Calculated properties

Formula & Space group & System & Functional & Result \\
\hline
InAg$_2$ & P6$_3$/mmc & - & r2SCAN & density of states N(E) averaged over approximately E$_F$ ± 0.2 eV 0.229 states/eV per atom \\
VNbS4 & P2/m & - & PBEsol & formation energy -0.92 eV atom⁻¹ \\
NbTiHfN$_3$ & P-3m1 & under uniaxial strain of -3% in the [0001] direction & PET-OMat-S (machine-learned potential) & strain energy per atom 7.815 meV/atom; stress along the uniaxial loading direction (positive for tension) -7.806 GPa \\
CdHgZnS3 & P3m1 & - & PBE & volume per atom 24.3 Å³/atom \\